[Ni(CH4N2O)(H2O)5]²⁺ complex in water, octahedral, triplet, ligand bound by 1 carbonyl O; ligand, in any protonation state: urea
functional: ωB97M-V/SMD//B3LYP-D4 with no outer waters
Wiberg bond order from Ni to the ligand's carbonyl O: 0.20
WBI(Ni–OH₂): 0.16